the reaction cyclo[CH2CH2CH2CHCH2CH2CHCH]* → cod* + H* on Cu(111), cod: 1,5-cyclooctadiene / harmonic transition-state theory on rev-vdW-DF2 (remark: this method missed its lab check on barriers) / log10 of the forward rate constant in s⁻¹ (200 °C) 7.7 / log10 of the forward rate constant in s⁻¹ (300 °C) 8.7 / log10 of the forward rate constant in s⁻¹ (400 °C) 9.4 / log10 of the backward rate constant in s⁻¹ (300 °C, per site at unit coverages) 5.9
the reaction cyclo[CH2CHCHCHCHCH]* → C6H6* + H* on Rh(211) / harmonic transition-state theory on RPBE//rev-vdW-DF2 / log10 of the forward rate constant in s⁻¹ (200 °C) 8.7 / log10 of the forward rate constant in s⁻¹ (300 °C) 9.5 / log10 of the forward rate constant in s⁻¹ (400 °C) 10.1 / log10 of the backward rate constant in s⁻¹ (300 °C, per site at unit coverages) 4.0
*CH₃NH₂ → *CH₂NH₂ + *H on the Hf/N-terminated HfN(100) facet / harmonic transition-state theory on rev-vdW-DF2 (remark: this method missed its lab check on barriers; the program warned about an electronic state) / log10 of the forward rate constant in s⁻¹ (200 °C) -1.4 / log10 of the forward rate constant in s⁻¹ (300 °C) 0.9 / log10 of the forward rate constant in s⁻¹ (400 °C) 2.5 / log10 of the backward rate constant in s⁻¹ (300 °C, per site at unit coverages) -0.4 / log10 of the reaction probability per collision from the gas (300 °C) -5.5
ring-to-chain isomerization of adsorbed C6 on Ir(111), chain-C6: a chain of bare carbon atoms, ring-C6: a ring of bare carbon atoms / harmonic transition-state theory on rev-vdW-DF2 (remark: this method missed its lab check on barriers) / log10 of the forward rate constant in s⁻¹ (200 °C) -1.0 / log10 of the forward rate constant in s⁻¹ (300 °C) 1.6 / log10 of the forward rate constant in s⁻¹ (400 °C) 3.5 / log10 of the backward rate constant in s⁻¹ (300 °C) 0.9